Calculated properties

Formula & Case & Method & Remark & Defect level (0/-1) above E_V of 4H-SiC [eV] \\
\hline
interstitial H near the interface of SiO2 on the polar faces of 4H-SiC & 1.0 Å into the 4H-SiC from interface 1, the Si face, (0001), of 4H-SiC against SiO2, bonded to 1 C + 1 Si at charge +1, bonded to 3 Si at charge -1 & TASK & one site in one model; a metastable level in HSE06; its depth differs with its charge; the same calculation in HSE06 missed its lab check & 0.90 \\